Relaxed structures from a DFT study of these cases:
- N on C's site with added H near the interface of nitrided SiO2 on the polar faces of 4H-SiC
- N on C's site near the interface of nitrided SiO2 on the polar faces of 4H-SiC

They can include metastable forms and reference structures, such as a clean host or a free molecule. Learned potentials proposed many of the starting structures, and made any amorphous part.

A periodic cell (C82H4N14O62Si122, charge +2), relaxed in r2SCAN:
284
Lattice="11.0972 0 0 -0.4268 11.089 0 -0.4669 -0.38 26.8402" pbc="T T T"
C 7.984 0.699 0.548
C 2.025 2.056 0.715
C 3.286 7.285 0.693
C 0.208 7.945 0.685
C 10.128 2.936 0.798
C 6.341 6.511 0.754
N 5.003 1.374 0.927
C 1.214 5.054 0.867
N 8.373 8.783 0.89
N 5.404 9.563 0.869
N 2.448 10.247 0.945
N 10.542 10.968 0.901
N 7.093 3.604 0.976
N 4.192 4.281 0.976
N 9.249 5.821 1.011
Si 7.102 10.005 1.248
Si 9.727 1.133 1.304
Si 6.679 1.899 1.347
Si 5.027 7.849 1.273
Si 1.993 8.547 1.326
Si 10.045 9.285 1.288
Si 1.575 0.322 1.355
Si 3.755 2.585 1.357
Si 0.762 3.328 1.422
Si 8.776 4.132 1.426
Si 5.841 4.774 1.431
Si 2.943 5.512 1.422
Si 8.048 7.073 1.399
Si 4.137 10.755 1.356
Si -0.159 6.246 1.462
C 9.682 1.13 3.216
C 6.708 1.853 3.245
C 4.992 7.769 3.199
C 1.991 8.493 3.232
C 10.124 9.235 3.212
C 7.127 10.025 3.188
C 1.576 0.375 3.252
C 3.711 2.588 3.262
C 0.743 3.331 3.296
C 8.829 4.085 3.301
C 5.854 4.825 3.305
C 2.88 5.56 3.297
C -0.121 6.284 3.32
C 7.978 7.054 3.282
C 4.14 10.73 3.251
Si 8.836 10.483 3.838
Si 6.275 0.137 3.87
Si 3.285 0.866 3.883
Si 0.298 1.601 3.878
Si 8.405 2.35 3.882
Si 5.424 3.086 3.892
Si 2.451 3.826 3.907
Si 10.545 4.558 3.917
Si 7.555 5.325 3.915
Si 4.581 6.059 3.898
Si 1.589 6.783 3.901
Si 9.688 7.535 3.898
Si 6.697 8.294 3.852
Si 3.709 9.002 3.854
Si 0.72 9.735 3.865
C 6.274 0.135 5.782
C 3.289 0.871 5.788
C 0.298 1.604 5.782
C 8.409 2.348 5.786
C 5.429 3.09 5.791
C 2.444 3.831 5.802
C 10.546 4.566 5.808
C 7.555 5.321 5.806
C 4.576 6.059 5.798
C 1.585 6.787 5.802
C 9.686 7.533 5.796
C 6.692 8.278 5.772
C 3.709 9 5.774
C 0.725 9.733 5.775
C 8.834 10.477 5.756
Si 1.581 0.368 6.385
Si 9.686 1.108 6.381
Si 6.704 1.857 6.404
Si 3.725 2.597 6.4
Si 0.733 3.332 6.399
Si 8.83 4.081 6.397
Si 5.849 4.82 6.411
Si 2.872 5.559 6.407
Si -0.131 6.301 6.402
Si 7.975 7.046 6.405
Si 4.991 7.78 6.405
Si 2.006 8.51 6.404
Si 10.115 9.255 6.396
Si 7.126 9.995 6.392
Si 4.14 10.726 6.397
C 1.585 0.364 8.282
C 9.686 1.105 8.275
C 6.703 1.861 8.309
C 3.729 2.603 8.293
C 0.732 3.335 8.298
C 8.825 4.087 8.285
C 5.845 4.819 8.315
C 2.871 5.559 8.306
C -0.136 6.307 8.3
C 7.977 7.043 8.315
C 4.987 7.774 8.315
C 2.004 8.509 8.322
C 10.117 9.258 8.308
C 7.124 9.992 8.3
C 4.138 10.725 8.311
Si -0.12 -0.104 8.913
Si 7.982 0.626 8.921
Si 4.994 1.366 8.925
Si 2.032 2.08 8.878
Si 10.09 2.837 8.859
Si 7.128 3.591 8.928
Si 4.142 4.325 8.94
Si 1.158 5.088 8.888
Si 9.26 5.803 8.92
Si 6.268 6.543 8.934
Si 3.284 7.277 8.942
Si 0.292 8.025 8.932
Si 8.408 8.771 8.926
Si 5.42 9.493 8.932
Si 2.431 10.232 8.93
C 10.082 2.835 10.726
C -0.11 -0.091 10.83
C 7.982 0.631 10.833
C 4.987 1.367 10.835
C 2.041 2.071 10.757
C 7.136 3.597 10.843
C 1.152 5.097 10.776
C 9.261 5.801 10.846
C 6.269 6.544 10.844
C 8.412 8.78 10.834
C 5.412 9.481 10.846
C 4.142 4.329 10.866
C 3.269 7.269 10.884
C 0.283 8.027 10.879
C 2.428 10.221 10.871
Si 0.72 3.325 11.161
Si 9.699 1.139 11.421
Si 6.694 1.869 11.435
Si 8.863 4.061 11.429
Si 7.978 7.053 11.432
Si 1.988 8.499 11.443
Si 7.115 9.998 11.449
Si 4.149 10.729 11.445
Si 1.593 0.388 11.463
Si 3.703 2.6 11.458
Si 5.861 4.822 11.479
Si 2.837 5.531 11.486
Si -0.137 6.282 11.452
Si 4.986 7.751 11.481
Si 10.107 9.298 11.452
C 0.737 3.272 12.905
C 9.719 1.166 13.333
C 6.663 1.873 13.311
C 7.986 7.068 13.307
C 7.104 10.003 13.347
C 4.131 10.706 13.343
C 3.684 2.612 13.383
C 8.884 4.032 13.388
C 5.902 4.833 13.404
C 2.804 5.508 13.445
C -0.099 6.494 13.401
C 4.939 7.717 13.414
N 1.988 8.501 13.358
C 10.116 9.367 13.37
C 1.634 0.362 13.467
Si 0.387 1.706 13.89
Si 8.365 2.322 13.939
Si 2.21 3.707 13.918
Si 7.648 5.343 13.949
Si 3.708 9 13.918
Si 6.253 0.152 13.963
Si 3.355 0.886 14.017
Si 5.42 3.129 14.013
Si 10.646 3.972 14.04
Si 9.614 7.706 13.96
Si 6.676 8.268 13.984
Si 8.784 10.571 13.954
H 10.59 5.733 14.124
Si 4.551 5.953 14.079
Si 1.607 6.759 14.109
Si 0.702 9.753 14.073
C 0.741 3.109 15.267
H 6.676 8.252 15.464
O 3.43 8.957 15.507
O 3.641 0.96 15.637
O 8.381 2.177 15.575
O 7.952 5.47 15.552
O 8.553 10.738 15.588
N 6.295 0.401 15.701
O 4.539 5.673 15.71
N 9.475 7.819 15.668
N 5.377 3.103 15.766
N 0.732 9.422 15.782
N 1.65 6.825 15.854
Si 7.914 0.741 16.228
Si 5.056 1.465 16.321
Si 2.123 8.464 16.328
H 0.7 3.044 16.352
Si 8.979 6.351 16.44
O 10.379 5.476 16.618
Si 10.456 8.808 16.703
Si 5.021 4.498 16.763
Si 0.615 6.27 17.182
O 6.147 5.191 17.703
O 0.038 7.707 17.69
O 7.908 0.864 17.796
O 3.927 3.934 17.849
O 8.247 6.783 17.774
O 2.607 8.466 17.829
O 9.787 9.735 17.825
O 4.901 1.518 17.927
Si 6.888 6.358 18.55
O 1.154 5.666 18.591
O 5.971 7.685 18.696
O 0.292 0.674 18.845
Si 4.005 2.596 18.79
O 2.52 2.004 18.988
Si 10.025 10.493 19.244
Si 7.62 0.384 19.315
O 6.024 10.344 19.34
Si 2.476 8.872 19.389
O 2.085 10.438 19.385
Si 1.729 0.757 19.605
O 9.005 -0.257 19.795
Si 5.547 8.837 19.766
O 7.448 5.799 19.941
Si 0.686 6.372 20.041
O 3.954 8.766 20.005
O 10.148 6.21 20.104
O 1.426 7.837 20.068
O 7.428 1.742 20.154
O 4.652 2.817 20.234
O -0.358 9.814 20.562
Si 8.816 5.518 20.771
O 8.942 3.894 20.883
O 1.42 0.868 21.199
O 6.243 8.439 21.155
Si 7.934 2.712 21.369
O 1.206 5.653 21.391
Si 5.143 2.618 21.766
O 6.563 3.387 21.927
Si 0.217 10.667 21.852
O 5.448 1.071 22.157
O 8.582 6.159 22.221
O 7.589 10.431 22.161
O 8.671 1.832 22.512
Si 6.609 9.205 22.52
O 10.524 0.021 22.785
O 3.989 3.117 22.759
O 1.274 9.891 22.8
Si 8.971 0.319 23.015
Si 1.303 5.779 23.004
O 5.303 9.803 23.25
O 2.356 6.921 23.442
Si 5.278 0.234 23.536
O 1.838 4.368 23.547
Si 7.734 6.616 23.502
O 7.346 8.17 23.47
O 6.402 5.708 23.663
O -0.094 6.123 23.727
O 3.716 0.227 23.863
Si 3.19 3.659 24.046
Si 2.042 10.351 24.163
O 8.618 0 24.578
O 4.597 7.315 24.705
O 6.135 0.862 24.78
O 4.206 4.676 24.786
Si 5.303 5.858 24.829
O 8.641 6.528 24.815
Si 2.999 7.521 24.792
O 2.583 9.056 24.939
O 1.506 0.124 25.125
O 2.65 2.531 25.074
Si 10.132 6.045 25.091
O -0.056 2.15 25.206
O 8.267 2.362 25.349
Si 7.597 0.862 25.512
O 9.988 4.464 25.462
Si 1.422 1.647 25.675
Si 9.733 2.906 25.814
O 2.526 6.695 26.119
O -0.282 7.138 26.119
O 6.141 5.854 26.208
H 0.791 4.679 26.617

A periodic cell (C82H4N14O62Si122, charge +2), relaxed in r2SCAN:
284
Lattice="11.0972 0 0 -0.4268 11.089 0 -0.4669 -0.38 26.8402" pbc="T T T"
C 7.99 0.708 0.543
C 2.029 2.067 0.718
C 3.289 7.295 0.704
C 0.211 7.96 0.699
C 10.132 2.946 0.798
C 6.347 6.522 0.761
N 5.009 1.385 0.925
C 1.219 5.067 0.867
N 8.38 8.794 0.89
N 5.41 9.574 0.868
N 2.454 10.258 0.947
N 10.547 10.979 0.901
N 7.1 3.616 0.974
N 4.197 4.293 0.977
N 9.257 5.833 1.012
Si 7.109 10.015 1.246
Si 9.732 1.143 1.302
Si 6.686 1.91 1.344
Si 5.033 7.86 1.275
Si 1.998 8.56 1.332
Si 10.05 9.298 1.295
Si 1.58 0.332 1.356
Si 3.761 2.596 1.355
Si 0.767 3.34 1.421
Si 8.782 4.144 1.426
Si 5.847 4.784 1.434
Si 2.949 5.522 1.426
Si 8.055 7.085 1.401
Si 4.144 10.766 1.355
Si -0.152 6.258 1.468
C 9.688 1.141 3.214
C 6.716 1.864 3.242
C 5 7.78 3.199
C 1.998 8.505 3.234
C 10.13 9.248 3.215
C 7.135 10.036 3.185
C 4.149 10.741 3.249
C 1.583 0.386 3.252
C 3.718 2.599 3.259
C 0.75 3.342 3.294
C 8.837 4.096 3.3
C 5.862 4.835 3.305
C 2.888 5.57 3.299
C -0.113 6.295 3.323
C 7.987 7.065 3.282
Si 8.843 10.495 3.837
Si 6.284 0.148 3.866
Si 3.293 0.878 3.881
Si 0.304 1.613 3.875
Si 8.413 2.361 3.88
Si 5.432 3.096 3.89
Si 2.459 3.836 3.905
Si 10.553 4.568 3.916
Si 7.563 5.336 3.914
Si 4.589 6.07 3.897
Si 1.597 6.794 3.901
Si 9.696 7.546 3.899
Si 6.706 8.305 3.851
Si 3.717 9.014 3.853
Si 0.727 9.747 3.865
C 6.287 0.146 5.776
C 3.298 0.882 5.784
C 0.306 1.617 5.775
C 8.42 2.359 5.783
C 5.44 3.1 5.788
C 2.454 3.842 5.799
C 10.556 4.577 5.805
C 7.564 5.332 5.804
C 4.587 6.07 5.794
C 1.595 6.799 5.801
C 9.696 7.544 5.795
C 6.703 8.289 5.771
C 3.72 9.012 5.772
C 0.734 9.745 5.773
C 8.844 10.488 5.754
Si 1.587 0.382 6.376
Si 9.697 1.118 6.379
Si 6.716 1.867 6.4
Si 3.736 2.608 6.396
Si 0.742 3.343 6.395
Si 8.84 4.092 6.395
Si 5.859 4.83 6.407
Si 2.883 5.57 6.401
Si -0.121 6.312 6.398
Si 7.987 7.056 6.405
Si 5.003 7.791 6.401
Si 2.016 8.522 6.402
Si 10.125 9.266 6.395
Si 7.137 10.006 6.39
Si 4.153 10.739 6.388
C 1.589 0.38 8.268
C 9.699 1.111 8.272
C 6.718 1.87 8.303
C 3.742 2.613 8.29
C 0.743 3.346 8.293
C 8.836 4.098 8.282
C 5.855 4.828 8.31
C 2.884 5.571 8.297
C -0.122 6.317 8.292
C 7.992 7.051 8.312
C 5.003 7.784 8.31
C 2.016 8.526 8.322
C 10.128 9.267 8.307
C 7.138 10.001 8.298
C 4.157 10.74 8.296
Si -0.108 -0.097 8.915
Si 7.996 0.635 8.92
Si 5.011 1.377 8.918
Si 2.043 2.091 8.868
Si 10.099 2.844 8.855
Si 7.139 3.6 8.922
Si 4.153 4.337 8.936
Si 1.171 5.101 8.878
Si 9.278 5.813 8.923
Si 6.285 6.55 8.928
Si 3.299 7.287 8.93
Si 0.298 8.03 8.927
Si 8.42 8.778 8.927
Si 5.433 9.505 8.925
Si 2.447 10.265 8.904
C 2.054 2.08 10.745
C 10.09 2.839 10.716
C -0.099 -0.093 10.84
C 7.997 0.636 10.831
C 5.008 1.377 10.829
C 7.143 3.604 10.83
C 1.173 5.106 10.76
C 9.292 5.809 10.848
C 6.289 6.546 10.835
C 8.426 8.78 10.835
C 5.426 9.491 10.839
C 2.447 10.28 10.824
C 4.148 4.343 10.867
C 3.282 7.29 10.875
C 0.301 8.03 10.876
Si 0.734 3.331 11.136
Si 2.011 8.572 11.339
Si 9.713 1.145 11.425
Si 6.713 1.879 11.435
Si 3.719 2.603 11.441
Si 8.866 4.066 11.421
Si 8.002 7.05 11.434
Si 7.132 10.003 11.446
Si 4.166 10.741 11.439
Si 1.595 0.413 11.47
Si 5.871 4.828 11.473
Si 2.838 5.551 11.479
Si -0.095 6.276 11.479
Si 5.009 7.755 11.463
Si 10.121 9.286 11.466
C 0.734 3.298 12.871
N 2.03 8.748 13.193
C 9.73 1.157 13.34
C 6.688 1.877 13.311
C 8.007 7.048 13.309
C 7.12 10 13.341
C 3.713 2.582 13.365
C 8.881 4.034 13.358
C 5.903 4.827 13.396
C 4.964 7.705 13.383
H 1.759 7.787 13.426
C 10.136 9.288 13.392
C 4.149 10.704 13.357
C 1.604 0.415 13.514
C 2.84 5.475 13.455
C -0.117 6.229 13.477
Si 0.348 1.813 13.89
Si 8.399 2.337 13.937
Si 2.241 3.637 13.861
Si 10.67 4.308 13.874
Si 7.65 5.326 13.937
Si 3.745 8.989 13.89
Si 6.276 0.159 13.958
Si 3.354 0.873 14.024
Si 5.441 3.122 14.007
Si 9.672 7.566 13.996
Si 6.705 8.259 13.97
Si 8.807 10.541 13.958
Si 4.575 5.953 14.085
Si 0.698 9.781 14.074
Si 1.425 6.032 14.442
C 0.758 3.341 15.202
O 3.397 8.685 15.437
H 6.684 8.246 15.451
O 3.653 0.948 15.641
O 8.4 2.177 15.572
O 7.912 5.436 15.553
O 8.561 10.725 15.588
N 6.309 0.402 15.696
O 4.554 5.681 15.716
N 9.493 7.733 15.699
N 0.775 9.238 15.741
N 5.376 3.102 15.76
N 1.601 6.543 16.039
Si 7.933 0.743 16.218
Si 5.07 1.461 16.317
H 0.757 3.342 16.292
Si 2.116 8.244 16.318
Si 8.909 6.306 16.483
Si -0.613 8.722 16.711
Si 5.007 4.487 16.766
O 10.247 5.392 16.819
Si 0.5 6.143 17.357
O 6.106 5.164 17.748
O 7.914 0.864 17.787
O 3.888 3.912 17.825
O 8.132 6.83 17.761
O 0.032 7.648 17.752
O 2.627 8.314 17.814
O 9.875 9.734 17.789
O 4.912 1.518 17.922
Si 6.811 6.368 18.576
O 1.085 5.566 18.74
O 5.853 7.664 18.72
Si 3.971 2.572 18.765
O 0.19 0.715 18.911
O 2.493 1.948 18.916
O 1.946 10.369 19.196
Si 9.996 10.462 19.24
Si 7.592 0.344 19.285
Si 2.421 8.83 19.34
O 5.954 10.348 19.29
Si 1.688 0.717 19.548
O 8.506 10.683 19.734
Si 5.471 8.858 19.76
O 7.407 5.846 19.969
O 3.878 8.835 20.014
Si 0.639 6.36 20.135
O 1.4 7.812 20.091
O 7.43 1.688 20.151
O 4.579 2.79 20.227
O 10.1 6.241 20.163
O -0.388 9.802 20.571
O 8.895 3.884 20.827
Si 8.769 5.512 20.787
O 6.19 8.483 21.143
O 1.508 0.789 21.164
Si 7.9 2.701 21.34
O 1.166 5.641 21.468
Si 5.099 2.62 21.753
Si 0.219 10.658 21.843
O 6.523 3.389 21.867
O 5.42 1.081 22.166
O 7.604 10.435 22.153
O 8.564 6.082 22.267
O 8.63 1.854 22.511
Si 6.607 9.221 22.507
O 10.53 0.099 22.741
O 3.963 3.144 22.756
O 1.233 9.872 22.83
Si 8.97 0.344 23.002
Si 1.283 5.784 23.072
O 5.32 9.819 23.269
O 7.347 8.159 23.424
Si 5.268 0.242 23.546
Si 7.716 6.604 23.518
O 2.353 6.922 23.468
O 1.811 4.374 23.621
O 6.38 5.705 23.675
O -0.115 6.156 23.768
O 3.703 0.215 23.863
Si 3.181 3.662 24.066
Si 2.025 10.348 24.175
O 8.623 0.016 24.565
O 4.594 7.323 24.729
O 6.132 0.878 24.783
O 4.197 4.678 24.806
Si 5.291 5.861 24.847
O 8.611 6.55 24.843
Si 2.997 7.53 24.812
O 2.574 9.062 24.958
O 1.492 0.128 25.135
O 2.667 2.513 25.081
Si 10.102 6.064 25.122
O -0.049 2.172 25.207
O 8.27 2.372 25.349
Si 7.599 0.871 25.507
O 9.97 4.478 25.471
Si 1.423 1.653 25.681
Si 9.734 2.917 25.817
O 2.519 6.701 26.133
O -0.295 7.156 26.136
O 6.14 5.856 26.217
H 0.796 4.696 26.617

A periodic cell (C82H4N14O62Si122), relaxed in r2SCAN:
284
Lattice="11.0972 0 0 -0.4268 11.089 0 -0.4669 -0.38 26.8402" pbc="T T T"
C 7.981 0.697 0.548
C 2.022 2.054 0.717
C 3.282 7.283 0.697
C 0.205 7.942 0.689
C 10.125 2.935 0.8
C 6.336 6.51 0.758
N 5 1.372 0.928
C 1.211 5.052 0.868
N 8.37 8.781 0.89
N 5.4 9.561 0.87
N 2.445 10.244 0.945
N 10.539 10.966 0.901
N 7.09 3.602 0.975
N 4.189 4.279 0.976
N 9.246 5.818 1.008
Si 9.725 1.13 1.313
Si 5.023 7.847 1.285
Si 1.99 8.545 1.335
Si 10.041 9.283 1.299
Si 7.098 10.002 1.258
Si 1.572 0.319 1.365
Si 6.676 1.897 1.356
Si 3.753 2.583 1.368
Si 0.759 3.327 1.43
Si 8.772 4.13 1.435
Si 5.837 4.771 1.44
Si 2.939 5.509 1.431
Si 8.044 7.07 1.407
Si 4.134 10.753 1.366
Si -0.163 6.244 1.47
C 9.678 1.129 3.216
C 6.704 1.851 3.248
C 4.989 7.768 3.201
C 1.988 8.491 3.232
C 10.121 9.234 3.213
C 7.123 10.024 3.188
C 1.573 0.373 3.254
C 3.707 2.586 3.264
C 0.74 3.328 3.297
C 8.826 4.083 3.302
C 5.851 4.822 3.306
C 2.877 5.558 3.298
C -0.124 6.282 3.32
C 7.975 7.051 3.281
C 4.136 10.728 3.253
Si 8.832 10.482 3.848
Si 6.27 0.135 3.883
Si 3.281 0.864 3.897
Si 0.295 1.598 3.889
Si 8.401 2.348 3.894
Si 5.421 3.084 3.904
Si 2.448 3.823 3.918
Si 10.542 4.556 3.927
Si 7.551 5.323 3.926
Si 4.578 6.057 3.909
Si 1.586 6.781 3.912
Si 9.685 7.533 3.908
Si 6.695 8.292 3.862
Si 3.705 9.001 3.867
Si 0.717 9.733 3.877
C 6.268 0.133 5.787
C 3.284 0.868 5.793
C 0.295 1.599 5.781
C 8.405 2.347 5.788
C 5.425 3.088 5.794
C 2.442 3.829 5.801
C 10.543 4.564 5.806
C 7.552 5.319 5.807
C 4.575 6.058 5.796
C 1.582 6.785 5.801
C 9.683 7.532 5.795
C 6.692 8.278 5.77
C 3.705 8.998 5.776
C 0.721 9.731 5.775
C 8.829 10.477 5.754
Si 1.576 0.363 6.405
Si 9.683 1.106 6.396
Si 6.7 1.855 6.42
Si 3.721 2.595 6.418
Si 0.73 3.328 6.41
Si 8.828 4.08 6.413
Si 5.846 4.819 6.426
Si 2.871 5.558 6.42
Si -0.133 6.299 6.416
Si 7.974 7.045 6.421
Si 4.992 7.78 6.415
Si 2.002 8.507 6.424
Si 10.109 9.255 6.408
Si 7.122 9.994 6.406
Si 4.132 10.723 6.419
C 1.58 0.356 8.29
C 9.682 1.103 8.277
C 6.698 1.859 8.312
C 3.725 2.599 8.297
C 0.73 3.329 8.288
C 8.822 4.086 8.287
C 5.841 4.817 8.316
C 2.873 5.558 8.299
C -0.138 6.305 8.293
C 7.977 7.041 8.315
C 4.993 7.776 8.304
C 1.999 8.504 8.323
C 10.108 9.261 8.299
C 7.121 9.993 8.302
C 4.128 10.72 8.321
Si -0.126 -0.108 8.935
Si 7.979 0.627 8.936
Si 4.988 1.362 8.945
Si 2.027 2.074 8.895
Si 10.088 2.836 8.873
Si 7.125 3.591 8.942
Si 1.157 5.086 8.895
Si 9.266 5.803 8.948
Si 6.269 6.543 8.946
Si 0.279 8.025 8.947
Si 8.405 8.77 8.94
Si 5.415 9.492 8.946
Si 4.136 4.325 8.962
Si 3.292 7.277 8.951
Si 2.419 10.218 8.975
C 10.08 2.835 10.726
C 1.157 5.082 10.747
C -0.121 -0.093 10.844
C 7.98 0.633 10.837
C 4.98 1.359 10.842
C 2.036 2.057 10.761
C 7.131 3.595 10.84
C 9.28 5.803 10.849
C 6.276 6.541 10.845
C 3.314 7.272 10.845
C 0.237 8.042 10.845
C 8.401 8.78 10.838
C 4.132 4.33 10.87
C 5.41 9.485 10.85
C 2.405 10.184 10.903
Si 0.726 3.329 11.168
Si 9.7 1.147 11.44
Si 6.689 1.871 11.445
Si 8.863 4.071 11.444
Si 7.992 7.041 11.441
Si 1.585 0.378 11.5
Si 3.695 2.603 11.468
Si 5.85 4.819 11.483
Si 2.811 5.568 11.521
Si -0.079 6.292 11.523
Si 4.991 7.751 11.482
Si 1.95 8.387 11.515
Si 10.101 9.287 11.467
Si 7.112 10 11.456
Si 4.123 10.714 11.46
H 1.567 6.83 12.215
C 0.729 3.33 12.898
C 9.718 1.167 13.343
C 6.673 1.88 13.319
C 7.975 7.062 13.311
C 7.106 10.007 13.349
C 3.682 2.605 13.383
C 8.89 4.046 13.37
C 5.899 4.831 13.406
C 4.933 7.723 13.415
N 1.975 8.571 13.419
C 10.123 9.302 13.39
C 4.125 10.709 13.359
C 1.591 0.41 13.502
C 2.85 5.476 13.481
C -0.187 6.246 13.502
Si 0.347 1.837 13.914
Si 8.396 2.355 13.934
Si 2.208 3.724 13.922
Si -0.392 4.375 13.932
Si 7.654 5.329 13.936
Si 3.693 9.005 13.938
Si 6.252 0.159 13.955
Si 3.33 0.891 14.019
Si 5.415 3.127 14
Si 1.547 6.707 14.01
Si 9.649 7.58 13.979
Si 6.679 8.266 13.977
Si 8.801 10.553 13.953
Si 4.554 5.953 14.086
Si 0.697 9.776 14.093
C 0.721 3.282 15.223
H 6.678 8.258 15.459
O 3.451 8.94 15.537
O 3.636 0.962 15.645
O 8.381 2.187 15.576
O 7.937 5.461 15.554
O 8.553 10.734 15.591
N 6.296 0.404 15.702
O 4.583 5.702 15.733
N 9.475 7.796 15.689
N 5.37 3.104 15.764
N 1.62 6.811 15.828
N 0.731 9.426 15.811
Si 7.92 0.749 16.205
Si 5.054 1.464 16.306
H 0.702 3.246 16.312
Si 2.117 8.424 16.303
Si 8.973 6.329 16.445
O 10.349 5.457 16.702
Si -0.636 8.784 16.704
Si 5.021 4.496 16.753
Si 0.611 6.263 17.158
O 6.137 5.151 17.745
O 0.043 7.697 17.714
O 7.916 0.86 17.784
O 3.917 3.933 17.846
O 8.222 6.772 17.777
O 2.604 8.424 17.82
O 9.773 9.706 17.838
O 4.904 1.515 17.923
Si 6.874 6.343 18.546
O 1.16 5.663 18.589
O 5.946 7.665 18.703
Si 3.996 2.59 18.766
O 0.27 0.668 18.853
O 2.513 1.992 18.98
Si 10.009 10.477 19.235
Si 7.616 0.377 19.288
O 6.021 10.334 19.329
Si 2.463 8.855 19.358
O 2.061 10.421 19.361
Si 1.719 0.743 19.582
O 8.994 -0.258 19.802
Si 5.528 8.832 19.751
O 7.434 5.814 19.959
Si 0.683 6.37 20.015
O 3.938 8.779 20.002
O 7.409 1.727 20.146
O 10.142 6.206 20.111
O 1.425 7.835 20.084
O 4.629 2.804 20.228
O -0.377 9.807 20.568
Si 8.809 5.514 20.76
O 8.927 3.885 20.866
O 1.427 0.855 21.186
O 6.219 8.443 21.152
Si 7.919 2.702 21.349
O 1.194 5.652 21.382
Si 5.13 2.607 21.749
Si 0.211 10.666 21.84
O 6.549 3.377 21.914
O 5.439 1.062 22.155
O 8.585 6.127 22.229
O 7.592 10.419 22.166
O 8.654 1.829 22.502
Si 6.603 9.198 22.512
O 10.524 0.035 22.782
O 3.985 3.106 22.758
O 1.261 9.892 22.804
Si 8.968 0.32 23.009
Si 1.294 5.777 22.989
O 5.308 9.801 23.262
O 2.346 6.917 23.44
Si 5.277 0.231 23.537
O 1.833 4.367 23.536
Si 7.732 6.6 23.497
O 7.339 8.153 23.454
O 6.399 5.696 23.667
O -0.097 6.119 23.73
O 3.715 0.22 23.867
Si 3.182 3.655 24.038
Si 2.035 10.35 24.162
O 8.616 0.004 24.575
O 4.589 7.31 24.688
O 6.135 0.865 24.779
O 4.197 4.674 24.779
Si 5.296 5.855 24.829
O 8.637 6.527 24.814
Si 2.991 7.516 24.789
O 2.575 9.051 24.934
O 1.503 0.125 25.126
O 2.64 2.53 25.068
Si 10.129 6.043 25.094
O -0.06 2.148 25.209
O 8.265 2.362 25.348
Si 7.595 0.861 25.517
O 9.983 4.461 25.458
Si 1.418 1.646 25.683
Si 9.73 2.904 25.822
O 2.528 6.693 26.118
O -0.286 7.138 26.118
O 6.127 5.858 26.208
H 0.789 4.677 26.618
